{"formula": "the reaction SiHCl3* → SiCl3* + H* on Ru/Si-terminated CsCl-type RuSi(110) precovered with 2.1 tmm per nm²", "case": "0.97 nm² cell, tmm: trimethylenemethane", "xc": "rev-vdW-DF2", "remark": "this method missed its lab check on clean surfaces' barriers; it may split as it lands; a lower path may have been missed", "forward activation barrier from the adsorbed reactant [eV]": 0.10}
{"formula": "reaction Ti(CH3)2Cp2* → Ti(CH3)2(Cp)* + (Cp)* on Si-terminated C54-TiSi2(111) precovered with 8.8 Cl per nm²", "case": "1.82 nm² cell", "xc": "r²SCAN+rVV10//rev-vdW-DF2", "remark": "the same calculation in rev-vdW-DF2 missed its lab check on clean surfaces' barriers; the surface itself rearranges; the layer rearranges into a lower form than its reference; the barrier may be far too high, as the path may not begin at the reactant's lowest pose; counts from the reactant's rearranged layer; the top may be too high, as its layer is in a higher form than the reactant's; may include a further rebuilding of the surface; a lower path may have been missed; only an estimate, as no saddle converged", "forward activation barrier from the adsorbed reactant [eV]": 2.26}
{"formula": "the reaction (CH3)2NNH2* → N(CH3)2* + NH2* on Mo(110) precovered with 2.3 acac per nm²", "case": "1.75 nm² cell, acac: acetylacetonate", "xc": "rev-vdW-DF2", "remark": "this method missed its lab check on clean surfaces' barriers; the layer has a lower arrangement that the search missed", "forward activation barrier from the adsorbed reactant [eV]": 0.45}
{"formula": "the reaction AlI* → Al* + I* on Al/Cu-terminated η2-CuAl(001) (axes b < c < a)", "xc": "optB88-vdW//rev-vdW-DF2", "remark": "the same calculation in rev-vdW-DF2 missed its lab check", "forward activation barrier from the adsorbed reactant [eV]": 0.15, "transition-state energy relative to the gas-phase reactant [eV]": -1.97}
{"formula": "Ru(0001) surface step HCOOH(a) → COOH(a) + H(a) (1.9 MeCp/nm² preadsorbed)", "case": "1.59 nm² cell", "xc": "r²SCAN+rVV10//rev-vdW-DF2", "remark": "the same calculation in rev-vdW-DF2 missed its lab check on clean surfaces' barriers", "forward activation barrier from the adsorbed reactant [eV]": 0.06, "reverse barrier height, E_b,rev, from products at infinite separation on the surface [eV]": 1.19}
{"formula": "bond scission in adsorbed CH3CCH2 yielding CH3CCH* + H* on the Ni/Si termination of NiSi(010) (Miller indices for b < a < c)", "xc": "rev-vdW-DF2", "remark": "this method missed its lab check", "forward activation barrier from the adsorbed reactant [eV]": 0.64}
{"formula": "F loss from MoF5* to give MoF4* and F* on the Si-terminated (112) facet of tetragonal-phase MoSi2 already carrying 5.6 I adatoms per nm²", "case": "1.24 nm² cell", "xc": "optB88-vdW//rev-vdW-DF2", "remark": "the same calculation in rev-vdW-DF2 missed its lab check on clean surfaces' barriers; the surface itself rearranges; the layer rearranges into a higher form than its reference, and a lower one may exist; the search may have missed a lower arrangement of the layer; further bonds break past the saddle", "forward activation barrier from the adsorbed reactant [eV]": 0.60, "transition-state energy relative to the gas-phase reactant [eV]": -0.55}
{"formula": "reaction Al(N(CH3)3)* → Al* + N(CH3)3* on Al-terminated D023-ZrAl3(110)", "xc": "rev-vdW-DF2", "remark": "this method missed its lab check", "forward activation barrier from the adsorbed reactant [eV]": 0.40}
{"formula": "bond scission of adsorbed CH3N(CH3)CH2CH(O)N(CH3)CH3 that gives CH3N(CH3)CH2CHN(CH3)CH3* and O* on cobalt (0001)", "xc": "RPBE//rev-vdW-DF2", "forward activation barrier from the adsorbed reactant [eV]": 0.51}
{"formula": "reaction Ni(CH2CHCH2)(Cp)* → Ni(CH2CCH2)(Cp)* + H* on Ni-terminated δ-Ni2Si(100) (axes b < a < c) precovered with 2.9 N(CH3)2 per nm²", "case": "1.05 nm² cell", "xc": "optB88-vdW//rev-vdW-DF2", "remark": "the same calculation in rev-vdW-DF2 missed its lab check on clean surfaces' barriers; the layer rearranges into a higher form than its reference, and a lower one may exist; an adsorbate's ring lies on the surface, and has nearly left its metal", "forward activation barrier from the adsorbed reactant [eV]": 1.20}
{"formula": "reaction Cu(Me-amd)* → Cu* + Me-amd* on Al/Cu-terminated θ-CuAl2(101)", "case": "Me-amd: N,N'-dimethylacetamidinate", "xc": "r²SCAN+rVV10//rev-vdW-DF2", "remark": "the same calculation in rev-vdW-DF2 missed its lab check", "forward activation barrier from the adsorbed reactant [eV]": 0.53, "transition-state energy relative to the gas-phase reactant [eV]": -4.94}
{"formula": "Co(CH2CHCH2)(CO)* → Co(CH2CHCH2)* + CO* on Co/Si-terminated CoSi2(110)", "xc": "rev-vdW-DF2", "remark": "this method missed its lab check", "forward activation barrier from the adsorbed reactant [eV]": 0.13}